aluminium diboride [No. 191]
functional: DFT (LDA)
density of states within about 0.4 eV of the Fermi level: 0.123 states/eV per atom

Sc7AlN8 [No. 123]
functional: DFT-HSE06
density: 4.287 g/cm³
mean distance to the nearest neighbour: 2.169 Å
lattice constant a: 3.151 Å
lattice constant c: 17.70 Å
mean distance from the Al site to its 6 nearest neighbours: 2.169 Å

Ca4TiSiO8 [No. 65]
functional: DFT-HSE06
density: 3.787 g/cm³
mean distance to the nearest neighbour: 1.961 Å
lattice constant a: 5.194 Å
lattice constant b: 11.85 Å
lattice constant c: 5.190 Å
mean distance from Si to its 6 nearest neighbours: 1.786 Å

Sc4Ag4AlGa3 [No. 44]
functional: optPBE-vdW
density of states within about 0.4 eV of the Fermi level: 0.688 states/eV per atom

Ti5Ta [No. 189]
functional: EAM (force field)
lowest optical phonon at the zone centre (negative if imaginary): 92.95 cm⁻¹

TiSi4C5 [Imm2]
functional: DFT-PBEsol
remark: doubtful
mean electronic relative permittivity: 9.604
mean lattice thermal conductivity at 300 K: 116.7 W/(m K)
mean lattice thermal conductivity at 300 K with a single isotope of each element: 128.9 W/(m K)
long-wavelength refractive index (mean over directions): 3.099

In3Te2 [No. 12]
functional: DFT-PBEsol
volume: 29.7 Å³/atom

Rb2LaBiS4 [No. 10]
functional: PET-OMAD-S (machine-learned potential)
formation energy: -1.30 eV/atom